[LDA] LiF (I4/mmm), neutral F vacancy, under +0.5% of biaxial strain in the (001) plane, 32-atom cell: net μ_spin per cell = 1 μB, maximum local spin moment = 0.015 μB
[PBE] HgCdSTe (R3m, No. 160) (remark: doubtful: it includes the strain energy of another functional's geometry): ΔH_f = -0.26 eV atom⁻¹
[SevenNet-0 (machine-learned potential)] chalcopyrite zinc silicon phosphide (110), t_film = 9.5 Å: surface energy γ = 0.64 J/m2
[MEAM (force field)] Ni3Pt2 (001) (C2/m, No. 12), t_film = 8.3 Å: surface energy γ = 2.04 J/m2